| formula | space group | case | functional | typical I–I NN distance [Å] | typical nearest-neighbor distance from I to Ru [Å] | typical Ru–Ru NN distance [Å] |
|---|---|---|---|---|---|---|
| Ru | P6<sub>3</sub>/mmc, no. 194 | random distribution of I on the Ru sublattice, N<sub>defects</sub>/N<sub>sites</sub> = 3.1/100 | PBEsol | 3.82 | 2.67 | 2.60 |